[PBEsol] indium manganese fluoride (InMnF₃) [No. 40], (010) face, 13.5 Å film (remark: not the ground state): ionization potential (IP) = 4.38 eV
[HISS] ordered Hg₀.₆Zn₀.₄Se₀.₂Te₀.₈ (010) [No. 44], 6.6 Å film: ionization potential (IP) = 5.59 eV
[TM] titanium telluride (Ti₂Te₃) [No. 12], (010) face, 3.7 Å film: ionization potential (IP) = 4.79 eV
[PBEsol] indium gallium antimonide (In₂GaSb₃) [No. 44], (010) face, 13.5 Å film: ionization potential (IP) = 4.45 eV
[HSEsol] CdCa₂AsSb (100) [No. 36], 6.6 Å film: ionization potential (IP) = 4.38 eV
[MS0] copper mercury indium selenide (CuHg₂InSe₄) [No. 8], (010) face, 10.5 Å film: ionization potential (IP) = 5.02 eV
[HSE06] lanthanum selenide (La₂Se₃) [No. 167], (0001) face, 6.5 Å film: ionization potential (IP) = 4.84 eV
[HSE06] AgH₃NBr (010) [No. 11], 5.9 Å film: ionization potential (IP) = 5.97 eV
[PBEsol] yttrium indium gallium nitride (YInGaN₃), film with its surfaces parallel to the (100) planes, about 11 Å thick (on the ordered crystal's own axes): ionization potential (IP) = 5.76 eV
[HSE03+SOC] Na3Tl2Br5 [C2/m], (100) surface, 6.3 Å film: ionization potential (IP) = 6.69 eV
[HSE06@PBE] HgZn2Te3 [P3m1], (11-20) surface, 6.6 Å film: ionization potential (IP) = 5.61 eV
[HISS] iridium fluoride (IrF₄) [No. 43], (100) face, 7.0 Å film: ionization potential (IP) = 7.74 eV
[WC] LiOsF6 [R-3], (10-10) surface, 4.6 Å film: ionization potential (IP) = 7.28 eV
[LDA] La2YIn3Te6 [C2/m], (010) surface, 6.7 Å film: ionization potential (IP) = 3.89 eV
[PBEsol] WSTe, 2D sheet: ionization potential (IP) = 5.00 eV
[r2SCAN+D4] Li2ZnSiS4 [I-4], (100) surface, 8.3 Å film: ionization potential (IP) = 6.46 eV